| Formula | Space group | Theory | Remark | Result |
|---|---|---|---|---|
| GaN/In0.1875Al0.0625Ga0.75N on GaN(10−10) | - | HSE06 + spin-orbit coupling | - | conduction band step from GaN to In0.1875Al0.0625Ga0.75N -0.389 eV; computed band gap E_g of GaN 3.22 eV; computed band gap E_g of In0.1875Al0.0625Ga0.75N 2.71 eV |
| Sr4As2O(110)/TiO2(110) [P42/mnm] interface | - | r²SCAN+rVV10 | - | work of separation per unit area 0.860 J/m2; shortest distance across the interface 2.49 angstrom; interface dipole -2.68 eV |
| CaMgC2O6(10-14)/SrO2(001) interface | - | r²SCAN+rVV10 | - | work of separation per unit area 0.405 J/m2; shortest distance across the interface 2.47 angstrom; interface dipole 0.272 eV |
| MgGeAs2(001)/BaO(100) interface | - | r²SCAN+rVV10 | - | work of separation per unit area 0.789 J/m2; shortest distance across the interface 1.88 angstrom; interface dipole 2.87 eV |
| IrO2(100)/Mg2Ge(110) interface | - | r²SCAN+rVV10 | this method failed a lab check: work of separation | work of separation per unit area 3.43 J/m2 |
| AlCr4 | #87 | DFT-r2SCAN | - | V/N 13.2 Å3/atom |
| V(110)/Fe2B(211) interface | - | r²SCAN+rVV10 | - | work of separation per unit area 5.86 J/m2; shortest distance across the interface 2.12 angstrom; contact potential across the interface 0.272 eV |
| monoclinic Al2O3(100)/ZnCr2O4(100) heterostructure | - | r²SCAN+rVV10 with HSE06 band edges | - | valence band step from ZnCr2O4 to Al2O3 0.677 eV; conduction band step from ZnCr2O4 to Al2O3 3.06 eV |